Simulation summary

first transition state in the aqueous cleavage of the Sn-O bond of Sn(CH3)(OH)2-OSn(OH)2CH3 (a cluster model of a tin-oxo resist) by Cl⁻, 3 further explicit waters, etchant at 1 mol/L, a path on which the metal first binds the new group; at this point: Sn-Cl forms by B3LYP-D4/C-PCM => distance between the central Sn and the leaving O 2.053 angstrom, imaginary-mode frequency νi (magnitude) 41 cm-1, forming bond–leaving group bond angle 64 degrees